r²SCAN run on Co2Pt3Cu [P4/mmm, tetragonal] finished: site-projected magnetic moment of Co = 2.22 μB, site-projected magnetic moment of Cu = 0.04 μB
r²SCAN run on CsRb2CdF6 [P-1, triclinic] finished: site-projected magnetic moment of Cd = 0.19 μB
r2SCAN+rVV10 run on CsPbPuI6 [P312, trigonal] finished: site-projected magnetic moment of Pu = 4.93 μB
r2SCAN+rVV10 run on FrAmI3 [Cmcm] finished: site-projected magnetic moment of Am = 6.71 μB
r²SCAN run on Cr2CoNi6 [Fmmm, orthorhombic] finished: site-projected magnetic moment of Co = 1.79 μB
r2SCAN+rVV10 run on C26H28CoF2N4O10 [P-1] finished: site-projected magnetic moment of Co = 2.59 μB
r²SCAN run on Zr2NbPd9 [P4/mmm, tetragonal] finished: site-projected magnetic moment of Nb = 0.75 μB
r²SCAN run on La21Mn8Si7C12 [Fm-3m, cubic] finished: site-projected magnetic moment of Mn = 1.75 μB, site-projected magnetic moment of C = -0.12 μB
r²SCAN run on YHf2Sn [Cmcm] finished: site-projected magnetic moment of Y = 0.06 μB
r2SCAN+rVV10 run on Na2TaCl6 [P21/c, monoclinic] finished: site-projected magnetic moment of Ta = 0.55 μB
r2SCAN+rVV10 run on Rb2CrTiS4 [Fddd] finished: site-projected magnetic moment of Cr = 2.98 μB, site-projected magnetic moment of Ti = 0.35 μB
r²SCAN run on Nb2Fe3Co [R-3m] finished: site-projected magnetic moment of Nb = 0.10 μB, site-projected magnetic moment of Fe = 2.63 μB, site-projected magnetic moment of Co = 1.80 μB